First-principles data

formula, symmetry, case, theory, remark, bulk modulus [GPa]
Fe6GaGe2, P-62m, -, DFT-PBEsol, -, 170
orthorhombic Ge4Li4Y3, Immm, -, DFT-r2SCAN, -, 65
tetragonal AuRu5, P4/mmm, -, DFT-HSE06, -, 291
hexagonal Ge2PbPt2, P63/mmc, -, PET-MAD-S 1.6 (machine-learned potential), -, 105
monoclinic Al3Se2Te2, C2/m, -, DFT-PBEsol, -, 53
orthorhombic IrMnZn4, Immm, -, MACE-MPA-0 (machine-learned potential), not the ground state, 142
trigonal La2PbSe3, P-3m1, -, SevenNet-0 (machine-learned potential), -, 50
LaCu2Ga2, P4/nmm, on the lattice of SrCu2Ga2, DFT-PBEsol, -, 85
tetragonal ordered Mg0.25Zn0.75Ni, P4/mmm, on the lattice of MgPd4Zn3, DFT-PBEsol, -, 58
BaTiV2O8, P-3m1, -, DFT-r2SCAN, -, 79
trigonal FeO6RuSr, P-31m, -, SevenNet-0 (machine-learned potential), -, 57
cubic H6NiRb3, Fm-3m, -, N12, -, 20
tetragonal GePt3Sc, P4mm, -, PET-OMat-S (machine-learned potential), -, 122
monoclinic Co3Fe2Ni4, C2/m, -, SevenNet-0 (machine-learned potential), -, 145
ScPt5As, P4/mmm, on the lattice of YPt5As, DFT-PBEsol, -, 169
triclinic F5GaMg, P-1, -, DFT-PBEsol, -, 36
orthorhombic N6Ti3W, Cmc21, -, PET-OMAD-S (machine-learned potential), -, 160
tetragonal CrTiV2, P4/mmm, -, DFT-PBEsol, -, 186
orthorhombic CuNi4Ta3, Pmmm, -, MACE-MPA-0 (machine-learned potential), -, 190
monoclinic BrC5F3OS, P21/c, -, rVV10, doubtful: it relaxed to a cell whose proportions differ from the given one's by over 8%, 12
rhombohedral In2Ti3, R-3m, -, PET-OMat-S (machine-learned potential), -, 95
CoNi2Si4, R-3m, -, MACE-MPA-0 (machine-learned potential), -, 149
Cs2InH5, P4/mmm, -, PET-OMAD-S (machine-learned potential), -, 15
tetragonal AlBa3FO4, I4/mcm, -, SevenNet-l3i5 (machine-learned potential), -, 76